Simulation summary

With r2SCAN+rVV10, we obtain for InSnBi intermetallic [Pnma, #62] a width of the hyperbolic energy window of 0.00 eV, a chroma C* of 0.0, a CIE L* of 92.2, an a* of 0.00, a b* value of 0.0 and a smallest principal value of ħω_p of 5.59 eV. With DFT-r2SCAN, we obtain for CoGa₄ intermetallic [R-3m, #166] a width of the hyperbolic energy window of 0.00 eV, a chroma C* of 2, a CIE L* of 84.5, an a* of -1, a b* value of -2 and a smallest principal value of ħω_p of 3.48 eV. Calculations on LaIrIn₄ intermetallic [Cmcm, #63] with r2SCAN+rVV10 yield a width of the hyperbolic energy window of 0.00 eV, a chroma C* of 3, a CIE L* of 79.5, an a* of 2, a b* value of 2 and a smallest principal value of ħω_p of 3.07 eV. With DFT-r2SCAN, we obtain for ordered ScIn₀.₇₅Al₀.₂₅ [P4/mmm, #123] a width of the hyperbolic energy window of 0.00 eV, a chroma C* of 1, a CIE L* of 74, an a* of 0.00, a b* value of -1 and a smallest principal value of ħω_p of 3.26 eV. With DFT-r2SCAN, we obtain for LiPt₇ intermetallic [Fm-3m, #225] a width of the hyperbolic energy window of 0.00 eV, a chroma C* of 6, a CIE L* of 91, an a* of -1, a b* value of 6 and a smallest principal value of ħω_p of 7.03 eV. With DFT-r2SCAN, we obtain for FeCoSi [Pnma] a width of the hyperbolic energy window of 0.00 eV, a chroma C* of 3, a CIE L* of 75, an a* of 3, a b* value of 0.0 and a smallest principal value of ħω_p of 4.52 eV. Calculations on zirconium tantalum carbide (Zr₂TaC₂) [C2/c, #15] with DFT-r2SCAN yield a width of the hyperbolic energy window of 0.00 eV, a chroma C* of 4, a CIE L* of 73, an a* of 2, a b* value of 3.8 and a smallest principal value of ħω_p of 3.01 eV. With DFT-r2SCAN, we obtain for Bi3MgO6 [R-3] a width of the hyperbolic energy window of 0.00 eV, a chroma C* of 6, a CIE L* of 45, an a* of 3, a b* value of -5 and a smallest principal value of ħω_p of 0.33 eV.